Computed values

Calculations on Mn substituting for Ru at the Σ5 (310)[001] symmetric tilt grain boundary in RuAl with the CsCl structure (Ru-site substitution at the site of greatest compression, GB area per solute 0.84 nm²) with DFT-r2SCAN (remark: not checked against measurements) yield an energy of the segregated solute minus that of the solute on a substitutional site in bulk RuAl of 0.70 eV.